Calculated properties

HSE06+D3(BJ) gives a sheet of PtV2S6 in C2/m (1 layer) a work function φ of 5.6 eV. PBEsol predicts that copper-site gold (site 2 of 3) in monoclinic Y₆CoCu₅ in C2/m (substituted fraction x = 1/10) has a substitutional energy of -1.2 eV. HSE12s gives cubic LiCu₂Si(110) in Fm-3m (8.0 Å slab) a work function φ of 4.0 eV. PET-MAD-S 1.6 (machine-learned potential) gives tetragonal La₃Zn₂ in I4/mmm a lowest zone-centre optic mode frequency (negative when imaginary) of 50.65 cm⁻¹. PET-MAD-S 1.6 (machine-learned potential) gives Ti3VAl2N2 in P3m1 a second-order elastic constant C44 of 135.3 GPa, a ν (Hill average) of 0.176, a longitudinal sound velocity vl (polycrystalline) of 8.072 km s⁻¹, a polycrystalline transverse sound velocity of 5.062 km s⁻¹ and a Debye temperature derived from elastic moduli of 711.0 K. r2SCAN gives Ga substituting for Mn in L12 MnPt3 in Pm-3m (1 in 8) a substitutional energy of 0.3 eV. N12 predicts that gold-site zinc in tetragonal Sc₃CoAu₂ in P4/mmm (with 12.5% zinc) has a density of states within about 0.4 eV of the Fermi energy of 0.821 states/eV per atom, a spin polarization near EF of -0.25 % and a maximum local spin moment of 0.110 μB. Stillinger-Weber (force field) gives monoclinic Cd₄ZnHgSe₅Te in Cm a VRH shear modulus G of 27.49 GPa, a Young's modulus E in the Hill approximation of 70.53 GPa, a maximum zone-centre vibrational frequency of the computational cell of 298.4 cm⁻¹, a mixing energy relative to Cd₄Zn₂Se₅Te and Cd₄Hg₂Se₅Te in the Cm structure of 3.737 meV per atom, a ν (Hill average) of 0.283 and a longitudinal sound velocity vl (polycrystalline) of 3.838 km s⁻¹.